First-principles data

amorphous Si46C47H7 (at.%, ρ = 2.418 g/cm³) was studied in r2SCAN+rVV10 (remark: a learned potential made the glass; the glass is under strong stress), where its harmonic heat capacity (500 K) equals 1.06 J/(g K) and its harmonic heat capacity (600 K) equals 1.13 J/(g K).
Within r2SCAN+rVV10, amorphous (Al2O3)0.397(La2O3)0.328(HfO2)0.276 (remark: a learned potential made the glass) is found to have a harmonic heat capacity (100 K) of 0.168 J/(g K), a harmonic heat capacity (150 K) of 0.250 J/(g K), a harmonic heat capacity (200 K) of 0.314 J/(g K), a harmonic heat capacity (250 K) of 0.363 J/(g K), a harmonic heat capacity (300 K) of 0.400 J/(g K) and a harmonic heat capacity (400 K) of 0.449 J/(g K).
Co78B22 glass was studied in DFT (r2SCAN) (remark: a learned potential made the glass), where its harmonic heat capacity (100 K) equals 0.225 J/(g K), its harmonic heat capacity (150 K) equals 0.321 J/(g K), its harmonic heat capacity (200 K) equals 0.380 J/(g K), its harmonic heat capacity (250 K) equals 0.417 J/(g K), its harmonic heat capacity (300 K) equals 0.442 J/(g K) and its harmonic heat capacity (400 K) equals 0.470 J/(g K).
amorphous (Al2O3)0.418(SiO2)0.369(ZrO2)0.213 was studied in r2SCAN+rVV10 (remark: a learned potential made the glass), where its harmonic heat capacity (500 K) equals 0.870 J/(g K) and its harmonic heat capacity (600 K) equals 0.917 J/(g K).
Within r2SCAN+rVV10, amorphous B47N29Si24 at 2.443 g/cm³ (remark: a learned potential made the glass) is found to have a harmonic heat capacity (100 K) of 0.220 J/(g K), a harmonic heat capacity (150 K) of 0.403 J/(g K), a harmonic heat capacity (200 K) of 0.574 J/(g K), a harmonic heat capacity (250 K) of 0.723 J/(g K), a harmonic heat capacity (300 K) of 0.851 J/(g K) and a harmonic heat capacity (400 K) of 1.05 J/(g K).
amorphous Ag15Ge9Te56S20 was studied in r2SCAN+rVV10 (remark: a learned potential made the glass), where its harmonic heat capacity (500 K) equals 0.244 J/(g K) and its harmonic heat capacity (600 K) equals 0.245 J/(g K).
Within DFT (r2SCAN), amorphous Nb30Cu20Ni20Ti15Zr15 (remark: a learned potential made the glass) is found to have a harmonic heat capacity (100 K) of 0.220 J/(g K), a harmonic heat capacity (150 K) of 0.275 J/(g K), a harmonic heat capacity (200 K) of 0.301 J/(g K), a harmonic heat capacity (250 K) of 0.314 J/(g K), a harmonic heat capacity (300 K) of 0.322 J/(g K) and a harmonic heat capacity (400 K) of 0.330 J/(g K).
W52Ni37Al11 glass was studied in DFT (r2SCAN) (remark: a learned potential made the glass; some cells are partly ordered), where its harmonic heat capacity (100 K) equals 0.127 J/(g K), its harmonic heat capacity (150 K) equals 0.161 J/(g K), its harmonic heat capacity (200 K) equals 0.178 J/(g K), its harmonic heat capacity (250 K) equals 0.187 J/(g K), its harmonic heat capacity (300 K) equals 0.193 J/(g K) and its harmonic heat capacity (400 K) equals 0.199 J/(g K).
amorphous Hf52Ba32Al16 oxide was studied in r2SCAN+rVV10 (remark: a learned potential made the glass), where its harmonic heat capacity (500 K) equals 0.350 J/(g K) and its harmonic heat capacity (600 K) equals 0.360 J/(g K).
Within r2SCAN+rVV10, amorphous (SiO2)0.597(CaO)0.298(La2O3)0.105 (remark: a learned potential made the glass) is found to have a harmonic heat capacity (500 K) of 0.702 J/(g K) and a harmonic heat capacity (600 K) of 0.736 J/(g K).
Within r2SCAN+rVV10, amorphous Hf59Al41 oxide (remark: a learned potential made the glass) is found to have a harmonic heat capacity (500 K) of 0.419 J/(g K) and a harmonic heat capacity (600 K) of 0.436 J/(g K).
Within r2SCAN+rVV10, amorphous Hf45Zr23Si18Al14 oxynitride with 23% N (remark: a learned potential made the glass) is found to have a harmonic heat capacity (500 K) of 0.429 J/(g K) and a harmonic heat capacity (600 K) of 0.447 J/(g K).
Within DFT (r2SCAN), Fe60Co20P20 glass (at.%) (remark: a learned potential made the glass; some cells are partly ordered) is found to have a harmonic heat capacity (500 K) of 0.467 J/(g K) and a harmonic heat capacity (600 K) of 0.472 J/(g K).
amorphous Zr0.51Si0.49O1.15N0.567 was studied in r2SCAN+rVV10 (remark: a learned potential made the glass), where its harmonic heat capacity (100 K) equals 0.185 J/(g K), its harmonic heat capacity (150 K) equals 0.296 J/(g K), its harmonic heat capacity (200 K) equals 0.388 J/(g K), its harmonic heat capacity (250 K) equals 0.462 J/(g K), its harmonic heat capacity (300 K) equals 0.520 J/(g K) and its harmonic heat capacity (400 K) equals 0.602 J/(g K).
Within r2SCAN+rVV10, amorphous Ge26Si34Te40 (remark: a learned potential made the glass) is found to have a harmonic heat capacity (100 K) of 0.192 J/(g K), a harmonic heat capacity (150 K) of 0.236 J/(g K), a harmonic heat capacity (200 K) of 0.262 J/(g K), a harmonic heat capacity (250 K) of 0.277 J/(g K), a harmonic heat capacity (300 K) of 0.287 J/(g K) and a harmonic heat capacity (400 K) of 0.298 J/(g K).
Within r2SCAN+rVV10, amorphous Ge18Sb26Se56 (remark: a learned potential made the glass) is found to have a harmonic heat capacity (100 K) of 0.205 J/(g K), a harmonic heat capacity (150 K) of 0.239 J/(g K), a harmonic heat capacity (200 K) of 0.255 J/(g K), a harmonic heat capacity (250 K) of 0.264 J/(g K), a harmonic heat capacity (300 K) of 0.269 J/(g K) and a harmonic heat capacity (400 K) of 0.274 J/(g K).
Within r2SCAN+rVV10, amorphous (ZnO)0.667(In2O3)0.193(Ga2O3)0.14 (remark: a learned potential made the glass) is found to have a harmonic heat capacity (100 K) of 0.205 J/(g K), a harmonic heat capacity (150 K) of 0.292 J/(g K), a harmonic heat capacity (200 K) of 0.358 J/(g K), a harmonic heat capacity (250 K) of 0.406 J/(g K), a harmonic heat capacity (300 K) of 0.440 J/(g K) and a harmonic heat capacity (400 K) of 0.483 J/(g K).
Within r2SCAN+rVV10, amorphous (HfO2)0.78(Sc2O3)0.22 (remark: a learned potential made the glass) is found to have a harmonic heat capacity (500 K) of 0.394 J/(g K) and a harmonic heat capacity (600 K) of 0.407 J/(g K).
Within DFT (r2SCAN), Fe62Zr10Si20B8 glass (remark: a learned potential made the glass) is found to have a harmonic heat capacity (100 K) of 0.235 J/(g K), a harmonic heat capacity (150 K) of 0.329 J/(g K), a harmonic heat capacity (200 K) of 0.384 J/(g K), a harmonic heat capacity (250 K) of 0.417 J/(g K), a harmonic heat capacity (300 K) of 0.438 J/(g K) and a harmonic heat capacity (400 K) of 0.462 J/(g K).
amorphous Si81Sr19 oxynitride with 38% N was studied in r2SCAN+rVV10 (remark: a learned potential made the glass), where its harmonic heat capacity (500 K) equals 0.803 J/(g K) and its harmonic heat capacity (600 K) equals 0.853 J/(g K).
Within r2SCAN+rVV10, amorphous (Ga2O3)0.326(SnO2)0.394(In2O3)0.189(WO3)0.091 (remark: a learned potential made the glass) is found to have a harmonic heat capacity (100 K) of 0.171 J/(g K), a harmonic heat capacity (150 K) of 0.252 J/(g K), a harmonic heat capacity (200 K) of 0.315 J/(g K), a harmonic heat capacity (250 K) of 0.363 J/(g K), a harmonic heat capacity (300 K) of 0.398 J/(g K) and a harmonic heat capacity (400 K) of 0.444 J/(g K).
amorphous Ge36Se14S50 was studied in r2SCAN+rVV10 (remark: a learned potential made the glass), where its harmonic heat capacity (100 K) equals 0.254 J/(g K), its harmonic heat capacity (150 K) equals 0.330 J/(g K), its harmonic heat capacity (200 K) equals 0.375 J/(g K), its harmonic heat capacity (250 K) equals 0.403 J/(g K), its harmonic heat capacity (300 K) equals 0.421 J/(g K) and its harmonic heat capacity (400 K) equals 0.440 J/(g K).
amorphous Si0.7Ca0.24Ba0.06O0.406N0.863 was studied in r2SCAN+rVV10 (remark: a learned potential made the glass), where its harmonic heat capacity (100 K) equals 0.217 J/(g K), its harmonic heat capacity (150 K) equals 0.348 J/(g K), its harmonic heat capacity (200 K) equals 0.460 J/(g K), its harmonic heat capacity (250 K) equals 0.554 J/(g K), its harmonic heat capacity (300 K) equals 0.631 J/(g K) and its harmonic heat capacity (400 K) equals 0.743 J/(g K).
Within DFT (r2SCAN), amorphous Fe77B13Co10 (remark: a learned potential made the glass) is found to have a harmonic heat capacity (100 K) of 0.235 J/(g K), a harmonic heat capacity (150 K) of 0.330 J/(g K), a harmonic heat capacity (200 K) of 0.383 J/(g K), a harmonic heat capacity (250 K) of 0.416 J/(g K), a harmonic heat capacity (300 K) of 0.436 J/(g K) and a harmonic heat capacity (400 K) of 0.459 J/(g K).
Within r2SCAN+rVV10, amorphous Si0.71La0.18B0.11O1.193N0.441 (remark: a learned potential made the glass) is found to have a harmonic heat capacity (500 K) of 0.732 J/(g K) and a harmonic heat capacity (600 K) of 0.779 J/(g K).
amorphous Si30B15N40H15 (at.%, ρ = 2.541 g/cm³) was studied in r2SCAN+rVV10 (remark: a learned potential made the glass), where its harmonic heat capacity (500 K) equals 1.12 J/(g K) and its harmonic heat capacity (600 K) equals 1.22 J/(g K).
Within r2SCAN+rVV10, amorphous Si oxynitride with 11% N (remark: a learned potential made the glass; the cells have voids) is found to have a harmonic heat capacity (100 K) of 0.244 J/(g K), a harmonic heat capacity (150 K) of 0.395 J/(g K), a harmonic heat capacity (200 K) of 0.524 J/(g K), a harmonic heat capacity (250 K) of 0.634 J/(g K), a harmonic heat capacity (300 K) of 0.727 J/(g K) and a harmonic heat capacity (400 K) of 0.870 J/(g K).
Within r2SCAN+rVV10, amorphous B5C90N5 (ρ = 3.092 g/cm³) (remark: a learned potential made the glass) is found to have a harmonic heat capacity (500 K) of 1.22 J/(g K) and a harmonic heat capacity (600 K) of 1.41 J/(g K).
amorphous Si0.74Y0.26O0.609N0.841 was studied in r2SCAN+rVV10 (remark: a learned potential made the glass), where its harmonic heat capacity (100 K) equals 0.191 J/(g K), its harmonic heat capacity (150 K) equals 0.311 J/(g K), its harmonic heat capacity (200 K) equals 0.416 J/(g K), its harmonic heat capacity (250 K) equals 0.504 J/(g K), its harmonic heat capacity (300 K) equals 0.577 J/(g K) and its harmonic heat capacity (400 K) equals 0.684 J/(g K).
Within r2SCAN+rVV10, amorphous Ti30Nb26Ta24Hf20 oxide (remark: a learned potential made the glass) is found to have a harmonic heat capacity (100 K) of 0.159 J/(g K), a harmonic heat capacity (150 K) of 0.241 J/(g K), a harmonic heat capacity (200 K) of 0.305 J/(g K), a harmonic heat capacity (250 K) of 0.353 J/(g K), a harmonic heat capacity (300 K) of 0.389 J/(g K) and a harmonic heat capacity (400 K) of 0.437 J/(g K).
amorphous Ge23Te66Se11 was studied in r2SCAN+rVV10 (remark: a learned potential made the glass), where its harmonic heat capacity (500 K) equals 0.225 J/(g K) and its harmonic heat capacity (600 K) equals 0.226 J/(g K).
amorphous In17As35Se48 was studied in r2SCAN+rVV10 (remark: a learned potential made the glass), where its harmonic heat capacity (100 K) equals 0.213 J/(g K), its harmonic heat capacity (150 K) equals 0.252 J/(g K), its harmonic heat capacity (200 K) equals 0.270 J/(g K), its harmonic heat capacity (250 K) equals 0.279 J/(g K), its harmonic heat capacity (300 K) equals 0.285 J/(g K) and its harmonic heat capacity (400 K) equals 0.291 J/(g K).